First-principles data

Q: What does GGA-PBEsol give for GaHBr [Immm, No. 71] (remark: doubtful)?
A: The cell length c is 16.18 Å.

Task: estimate the r²SCAN result for Cs2NaAlBr3F3 [Fmm2].
Answer: average volume per atom 27.5 Å³ per atom